First-principles data

Calculations on Ga on Si's site next to Ti on Si's site in 4H-SiC [P63mc] (4H polytype, charge 0, spin 1/2, on the hexagonal site of Si and the quasi-cubic site of Si, about Cs symmetry, nucleus: Ti with 4 C at 1.97 to 2.01 Å, part of the defect, 3.7 Å from the atom with the most spin) with r²SCAN on HSE06 geometries (remark: transition-metal guests' couplings missed their lab check; probably depends on the cell's size; in a test radical the isotropic part was over 25% off the all-electron value) yield an isotropic part of the ⁴⁷Ti hyperfine tensor of 0.28 MHz and a ⁴⁷Ti anisotropic hyperfine coupling b (A∥ = a + 2b) of -0.09 MHz.
Calculations on Ti on Hf's site next to interstitial N in monoclinic HfO2 [P21/c] (charge 0, spin 1/2, about C1 symmetry) with DD-PBE0 on HSE06 geometries (remark: this charge is never the stable one) yield an integrated spin density summed over all Hf sites of 0.03 electrons, an integrated spin density summed over all N sites of 0.55 electrons, an integrated spin density summed over all O sites of 0.46 electrons and an integrated spin density summed over all Ti sites of -0.04 electrons.
Calculations on the reactant complex of the gas-phase ligand exchange Ru(acac)2(CO)2 + AlH3 → RuH(acac)(CO)2 + AlH2(acac) (singlet; acac: acetylacetonate) with ωB97M-V//ωB97X-D3(BJ) (remark: not checked against measurements) yield an enthalpy relative to the separated reactants at 298 K of -103.6 kJ mol⁻¹.
Calculations on Ni diffusing by the vacancy mechanism in AlIr [No. 221] (Ir-site substitutional–vacancy pair, vacancy also on the Ir site) with r²SCAN yield a QB(Ni, TS) from Bader charge analysis of -1.33 e, a Ni magnetic moment at the saddle point of 0 μ_B, a transition-state relaxation volume of -0.6 Å^3, a closest Ni-Al contact in the saddle-point configuration of 2.28 angstrom and a closest Ni-Ir contact in the saddle-point configuration of 2.77 angstrom.
With LAK on r²SCAN geometries, we obtain for an O atom (bonded to 1 In, 1 Ga and 1 Zn; 3.16 Å from the defect) at an O vacancy holding two H (charge 0; as two H on metals; the missing O was bonded to 2 In, 1 Ga and 1 Zn; nearest metals In at 2.0 Å, Ga at 2.3 Å, Zn at 2.6 Å, In at 2.6 Å and Zn at 3.5 Å) in amorphous InGaZnO4 of low density (4.75 g/cm³) (remark: such values missed their lab check; a learned potential made the glass; includes a lasting rearrangement of the glass) a ¹⁷O quadrupolar coupling constant C_Q of 5.83 MHz.
With r²SCAN, we obtain for an O atom (bonded to 2 Ga; to 1 In and 2 Ga without the defect; 1.43 Å from the defect) at an O vacancy (charge +2; the missing O was bonded to 1 In and 2 Ga; nearest metals In at 2.4 Å, Ga at 2.5 Å, Ga at 2.6 Å, Ga at 2.8 Å and Ga at 3.2 Å) in amorphous indium-gallium oxide (1:2 In:Ga) (remark: not checked against measurements; a learned potential made the glass; includes a lasting rearrangement of the glass; without the cell's charged background, about 0.2 eV higher per unit of positive charge; with the core hole its sign may differ) an O 1s binding energy shift in the initial-state approximation, relative to the O mean in the pristine film of -0.65 eV and an O 1s binding energy shift in the initial-state approximation, relative to the same atom without the defect of -0.11 eV.
Calculations on the reaction cyclo[CH2CH2CH2CH2CH2CH2CH2CH]* → cyclo[CH2CH2CH2CH2CH2CH2CHCH]* + H* on Al/Cu-terminated θ-CuAl2(101) with r²SCAN+rVV10//rev-vdW-DF2 (remark: the same calculation in rev-vdW-DF2 missed its lab check) yield an ETS − EIS, with the adsorbed reactant as initial state of 1.18 eV.
Calculations on the band of the rock of CH2 bonded to two C (mixed with the Si-O stretch of OH bonded to Ir and Si; bend of CH bonded to two C and Ir; the 2nd highest in wavenumber of 5 such; one mode per cell) at the reacting site after the step O-H* + Ir(EtCp)(cod) → O-Ir(cod)* + EtCpH (cod = 1,5-cyclooctadiene) on α-cristobalite SiO2(101) surface with 4.9 single silanol groups per nm² (cell area 1.6 nm²) with r²SCAN+rVV10 (remark: such values missed their lab check in r2SCAN+rVV10; the product may have lower forms) yield a harmonic frequency ω of 853 cm⁻¹.
Calculations on an O atom (bonded to 2 In and 2 Zn; 3.80 Å from the defect) at an O vacancy holding two H (charge +2; as one H on metal and a hydroxyl; the missing O was bonded to 4 In; nearest metals In at 1.9 Å, In at 2.0 Å, In at 2.4 Å, In at 2.6 Å and In at 3.3 Å) in amorphous In-Zn oxide (In:Zn = 2:1) with LAK on r²SCAN geometries (remark: such values missed their lab check; a learned potential made the glass; includes a lasting rearrangement of the glass) yield a ¹⁷O quadrupolar coupling constant C_Q of -2.54 MHz.
With r²SCAN on r²SCAN+rVV10 geometries, we obtain for the reaction Si-O + HCl → Si-Cl + H-O of one molecule with one Si-O bond in BSG oxide with a 4:15 B-to-Si atomic ratio (simulation cell Si30B8O72) (single 1.62 Å bond picked for low TS energy, attacked Si 4-fold coordinated by O, leaving O 2-fold coordinated by Si, bond angle at that O 127°) (remark: the same calculation in r2SCAN+rVV10 missed its lab check on reaction energies; the glass is a bond-switching model) an E(product) − E(empty glass) − E(free molecule) of 0.83 eV.
With PBE0-D3(BJ) on r²SCAN+rVV10 geometries, we obtain for the reaction Si-O + H2 → Si-H + H-O of one molecule with one Si-O bond in amorphous MgSiO3 (at one 1.65 Å bond picked for a low transition state, with the attacked Si bonded to 4 O, and the leaving O to 1 Si and 2 Mg at angles of 93° and 113° to the bond) (remark: a learned potential made the glass) a computed Eg (Γ point, unreacted cell without the molecule) of 6.43 eV, a computed Γ-point band gap of the supercell in the pre-reaction complex of 6.54 eV and a computed supercell band gap at Γ in the product state of 6.40 eV.
Calculations on the reactant complex of the gas-phase protolysis WOCl3F + HF → WOCl2F2 + HCl (singlet) with ωB97X-D3(BJ) yield a distance between the H and Cl atoms that become bonded in the reaction of 2.50 angstrom and a Mayer bond index of the H-Cl bond that the reaction creates of 0.03.